With DFT-r2SCAN, we obtain for Ti$_{2}$CuAlB$_{5}$ (Cmcm, no. 63) a formation energy of -0.76 eV per atom.

Calculations on AlOF (aluminum fluoride oxide) (Pmmn, no. 59) with r2SCAN+D4 yield a calculated band gap of 6.67 eV.

Calculations on K$_{3}$Os$_{4}$O$_{12}$ (P4/mmm, no. 123) with DFT-r2SCAN yield a calculated band gap of 0.00 eV.

With DFT-HSE06, we obtain for RbClO3 (R3m) a calculated band gap of 6.66 eV.

Calculations on SrOs$_{2}$Ge$_{2}$ (I4/mmm, no. 139) with DFT-r2SCAN yield a density of 10.67 g/cm³, an energy above competing phases of 83 meV/atom, a cohesive energy of 5.39 eV/atom and a states at Fermi level of 0.53 per eV per atom.

Calculations on NaFe(SO4)F (C2/c) with r2SCAN+U yield a volume of 12.0 Å³ per atom.

Calculations on Cs$_{2}$CuF$_{5}$ (I4/mmm, no. 139) with DFT-PBE yield a calculated band gap of 0.06 eV.

With r2SCAN+rVV10, we obtain for Bi$_{2}$HfO$_{4}$Se (Pc, no. 7) a density of 9.80 g/cm³ and a cohesive energy of 5.32 eV/atom.

With DFT-r2SCAN, we obtain for TbAuIn (P6$_{3}$/mmc, no. 194) (spin-restricted) a formation energy of -0.80 eV per atom.

Calculations on Cu3SnS4 (Pmn21) with DFT-PBE yield a formation energy of -0.34 eV per atom.

With DFT-r2SCAN, we obtain for LiAg$_{3}$ZnAl (I4/mmm, no. 139) a formation energy of -0.16 eV per atom.

Calculations on LaFe$_{2}$O$_{3}$N (P6$_{3}$22, no. 182) with DFT-PBE yield a volume of 14.2 Å³ per atom.

Calculations on LiTiCl$_{3}$ (P6$_{3}$22, no. 182) with r2SCAN+U yield a density of 2.52 g/cm³ and an energy above competing phases of 60 meV/atom.

With r2SCAN+U, we obtain for Ca14Fe4O19 (C2/m) a magnetic moment of 0.00 μB per atom.

With DFT-r2SCAN, we obtain for LuU$_{2}$O$_{6}$ (Immm, no. 71) a largest atomic moment of 1.33 μB, a magnetisation of 0.31 T, a size of the spin polarisation at Fermi level of 100 % and a lead of parallel spins over the best other order of 13 meV per magnetic atom.

Calculations on CaCoF$_{4}$ (I4$_{1}$/a, no. 88) with r2SCAN+U yield a magnetic moment of 0.00 μB per atom.